Within r²SCAN, tetragonal MnRu$_{4}$V$_{5}$ (110) (P4/mmm, #123) (8.3 Å thick film) is found to have a workfunction of 4.73 eV.

Within GGA-PBEsol, tetragonal Ir$_{2}$TaZr (110) (P4/mmm, #123) (4.2 Å thick film) is found to have a surface energy per unit area of 2.43 J/m2.

A neutral vacancy on the Ti sublattice ($\mathrm{V_{Ti}}$) (13-fold site) in trigonal PdSb$_{2}$Ti$_{6}$ (P31m, #157) (calculated in a cell of 27 atoms) was studied in r²SCAN, where its density of states within about 0.4 eV of the Fermi energy equals 0.964 states/eV per atom.

Within r²SCAN, a neutral vacancy on the Mn sublattice ($\mathrm{V_{Mn}}$) in rhombohedral Co$_{3}$Fe$_{4}$Mn (R$\bar{3}$m, #166) (calculated in a cell of 32 atoms) is found to have a density of states within about 0.4 eV of the Fermi energy of 0.486 states/eV per atom, a degree of spin polarisation around E$_{F}$ of -42.86 % and a max. atomic spin moment m$_{s}$ of 3.349 μ_B.

Within AM05, a neutral Li interstitial ($\mathrm{Li_{i}}$) in trigonal Cd$_{2}$Hg$_{3}$Se$_{6}$Zn (P3m1, #156) (36-atom simulation cell, with respect to the elemental phases) (remark: doubtful: it includes the strain energy of another functional's geometry) is found to have an energy of formation of -0.60 eV.

A neutral Sn-on-Zn antisite ($\mathrm{Sn_{Zn}}$) in orthorhombic Se$_{2}$SnZn (Pmmn, #59) (calculated in a cell of 32 atoms) was studied in r²SCAN, where its mean outward NN displacement Δr around the defect equals 0.133 Å and its largest host-atom relaxation distance equals 0.690 Å.

orthorhombic Cl$_{4}$Sc$_{4}$SeTe$_{3}$ (Fmm2, #42) was studied in rev-vdW-DF2, where its energy relative to the composition-weighted average of ScSeCl and ScTeCl in their Pmmn forms equals 9.467 meV/atom.

monoclinic SbSc$_{5}$Se$_{5}$ (100) (C2/m, #12) (17.3 Å thick film) was studied in HSE, where its calculated energy gap equals 0.00 eV.

A sheet of WMo2S4Te2 (Cm) (2 layers) was studied in rVV10, where its EA equals 4.05 eV.

Within PBEsol+D3(BJ), monoclinic BrCl$_{4}$Na$_{5}$ (010) (C2/m, #12) (8.0 Å thick film) is found to have a calculated energy gap of 4.09 eV.

rhombohedral InSSbSn (R3m, #160) was studied in PET-MAD-S 1.6 (machine-learned potential), where its volume equals 30.9 Å³/atom.

A neutral Th vacancy in ThZrTiO6 (Cm) (36-atom cell) was studied in r²SCAN, where its total magnetization of the cell equals 4 μ_B and its max. atomic spin moment m$_{s}$ equals 0.646 μ_B.

A 2D slab of rhombohedral Ga$_{2}$SSe (R3m, #160) (1 monolayer) was studied in r²SCAN+D3(BJ) (remark: doubtful), where its ionization potential (IP) equals 6.16 eV.

Within PET-OMat-S+D3(BJ) (machine-learned potential), tetragonal Au$_{2}$BrI (P4$_{2}$cm, #101) (remark: without LO-TO splitting) is found to have a highest-frequency Γ mode without LO–TO splitting of 221 1/cm.

Within GGA-PBEsol, monoclinic CdTe$_{4}$Zn$_{3}$ (010) (Cm, #8) (4.4 Å thick film) is found to have a calculated energy gap of 2.28 eV.

The (010) surface of RbVO3 (Pbcm) (17.0 Å film) was studied in mBEEF (remark: doubtful: it includes the strain energy of another functional's geometry), where its surface energy per unit area equals 0.25 J/m2.